Simulation summary

Compound, Space group, Case, Functional, Result
hR24-tungsten triboride, "R-3m, rhombohedral", -, DFT-PBEsol, "min. optical phonon freq. at Γ (imag. as negative) 191.8 1/cm; phonon-induced electrical resistivity parallel to the basal plane at room temperature 15.04 uOhm cm; ρ_c (phonon-limited, 300 K) 14.01 uOhm cm; electron-phonon coupling strength λ 0.182; mean free path of electrons at room temperature 23.77 nm"
Ba2N2Br, C2/c, "-2.4% uniaxial strain along [100], other dimensions held", PET-MAD-S 1.6 (machine-learned potential), min. optical phonon freq. at Γ (imag. as negative) 68.25 1/cm
ε-indium monoselenide, "P-6m2, hexagonal", uniaxial strain ε = +1% along [11-20], MACE-MPA-0+D3(BJ) (machine-learned potential), min. optical phonon freq. at Γ (imag. as negative) 16.73 1/cm
ScBiO4, "P2/c, monoclinic", -, PET-OMat-S+D3(BJ) (machine-learned potential), min. optical phonon freq. at Γ (imag. as negative) 111.5 1/cm; mean κ_lat (T = 300 K) 10.25 W/(m·K); average lattice thermal conductivity of the isotopically pure crystal at room temperature 10.26 W/(m·K)
SnSi3CGe3, "Amm2, orthorhombic", -, PET-OMAD-S (machine-learned potential), min. optical phonon freq. at Γ (imag. as negative) 41.45 1/cm
SrCaGe2Se4, P2/m, -1.2% biaxial strain in the (001) plane, DFT-PBEsol, min. optical phonon freq. at Γ (imag. as negative) 50.88 1/cm; ε_∞ (isotropic average) 10.62; isotropically averaged refractive index n(λ → ∞) 3.258
TiAuB, "Cmcm, orthorhombic", in the TiCuB lattice, PET-OMAD-S (machine-learned potential), min. optical phonon freq. at Γ (imag. as negative) 167.6 1/cm
RbHS, P21/m, -0.75% biaxial strain in the (010) plane, DFT (r2SCAN), min. optical phonon freq. at Γ (imag. as negative) 35.68 1/cm; ε_∞ (isotropic average) 2.660; isotropically averaged refractive index n(λ → ∞) 1.631
ZrNbAlC, P63mc, -, hybrid DFT (HSE06), min. optical phonon freq. at Γ (imag. as negative) 80.07 1/cm
Cd4HgS3Te2, R3m, +6.75% shear strain between [11-20] and [1-100], DFT (r2SCAN), min. optical phonon freq. at Γ (imag. as negative) 19.56 1/cm
Sc3CoIn2, P4/mmm, "+2.4% biaxial strain in the (110) plane, other dimensions held", DFT (r2SCAN), min. optical phonon freq. at Γ (imag. as negative) 70.15 1/cm
Pb4CGe3, P-4m2, -1.5% biaxial strain in the (001) plane, hybrid DFT (HSE06), min. optical phonon freq. at Γ (imag. as negative) 28.01 1/cm